DFT results

With LDA, we obtain for Sc2GaAlN4 (space group C2/m) (remark: doubtful) an effective mass of electrons of 0.43 mₑ.

With PBEsol, we obtain for YBiH2O4 (space group Pm, #6) an effective mass of electrons of 0.52 mₑ.

Calculations on YIn2GaO6 (space group R3, #146) with PBE yield an effective mass of electrons of 0.25 mₑ.

Calculations on Sc3GaN4 (space group R-3m) (on the lattice of Sc3InN4) with PBEsol yield an effective mass of electrons of 0.35 mₑ.

With LDA (VWN), we obtain for NbFeSb half-Heusler an effective mass of electrons of 0.31 mₑ.

With PBE, we obtain for a sheet of Ga4TeSe2S an effective mass of electrons of 0.22 mₑ.

With PBE, we obtain for Ba2SrHf3O9 (space group P-3m1, #164) an effective mass of electrons of 0.48 mₑ.

Calculations on InAlSb2 (space group P-4m2, #115) (+1.6% uniaxial strain along [001]) with PBE+D4 yield an effective mass of electrons of 0.04 mₑ.

Calculations on Cu4InGa3O8 (space group P-3m1) (-1% biaxial strain in the (10-10) plane) with optB88-vdW yield an effective mass of electrons of 0.51 mₑ.

With PW91, we obtain for Ga3AlIn2N6 (space group P31m) (-3% uniaxial strain along [1-100]) an effective mass of electrons of 0.15 mₑ.

With PBE+D3, we obtain for MgZn2O3 (space group Imm2, #44) an effective mass of electrons of 0.23 mₑ.

With PBEsol, we obtain for a sheet of Sn3V2O8 (+1.2% biaxial strain in its plane) an effective mass of electrons of 1.23 mₑ.

Calculations on LiCa2LaTi4O12 (space group I4/mmm, #139) (at 4 GPa) with PBE+U yield an effective mass of electrons of 0.62 mₑ.

With r2SCAN, we obtain for Ag3CuCl4 (space group R-3m) an effective mass of electrons of 0.29 mₑ.

With PBE, we obtain for YSc3InN5 (space group Cm, #8) (+2.4% uniaxial strain along [010]) an effective mass of electrons of 0.40 mₑ.

With PBE+SOC, we obtain for a sheet of Sc2Se2Te (+1.2% biaxial strain in its plane) an effective mass of electrons of 0.83 mₑ.